DFT results

Crystal, Theory, Remark, Energy at the step's foot relative to the terrace [eV]
"a single Cu adatom at a close-packed step, with Ni in every second site of its edge, of Cu(100)", r2SCAN+rVV10, the added element's arrangement is assumed, -0.552